Calculated properties

According to r2SCAN, the V_Ga-H complex near the interface of Si3N4 on polar Al0.25Ga0.75N faces (in Al0.25Ga0.75N, 3.2 Å from the metal-polar Al0.25Ga0.75N(0001)/Si3N4 interface (no. 1)) (remark: one site in one model; not checked against measurements) has a H trapping energy relative to the H interstitial 5.8 Å into Al0.25Ga0.75N (positive = bound), EF at the gap center of Al0.25Ga0.75N of 2.93 eV and a binding energy (positive if bound) relative to interstitial H 5.8 Å into the Al0.25Ga0.75N, Fermi level at the CBM of Al0.25Ga0.75N of 2.86 eV.